The Ge impurity on the (100) surface of cubic copper (Fm-3m, #225) (stepped (9 -1 1) surface without reconstruction, 11.4 Å terraces, step edges parallel to [011] and decorated with Ge adatoms 7.6 Å apart) was studied in DFT (PBEsol) (remark: converged only to about 0.04 eV), where its work-function shift Δφ with respect to the clean surface equals 0.03 eV.